First-principles data

* IrRhTi$_2$As$_2$ [Pm, #6], Sn$_\text{As}$ center, crystallographic site 1b, atomic coordinates (0.62, 0.5, 0.38): DFT-HSE06 E(−/0) - E$_{VBM}$ 0.02 eV, E$_{CBM}$ - E(−/0) 1.71 eV